DFT results

r2SCAN+rVV10//rev-vdW-DF2 gives BI$_{3}$ adsorbed on the Mo (321) facet (remark: the same calculation in rev-vdW-DF2 missed its lab check on binding energies; an adsorbate has partly split; some starts fell apart, so it may be short-lived) a harmonic free energy of adsorption at 10 Pa and 200 °C of -1.47 eV, a harmonic free energy of adsorption at 10 Pa and 300 °C of -1.22 eV and a harmonic free energy of adsorption at 10 Pa and 400 °C of -0.98 eV.

ωB97M-V//ωB97X-D3(BJ) gives the gas-phase reaction SiCl(CH3)3 + SiH3OSiOSiH3 → Si(CH3)3(SiCl(OSiH3)2) (second reactant: a molecular model of a twofold Si, which is a silylene; surface modeled: silica) (remark: not checked against measurements) an enthalpy of reaction at 298 K of -118.3 kJ mol⁻¹, a ΔG$_{rxn}$ (100 °C, 1 bar) of -58.1 kJ mol⁻¹, a ΔG$_{rxn}$ (200 °C, 1 bar) of -40.3 kJ mol⁻¹, a ΔG$_{rxn}$ (300 °C, 1 bar) of -22.5 kJ mol⁻¹ and a ΔG$_{rxn}$ (400 °C, 1 bar) of -4.6 kJ mol⁻¹.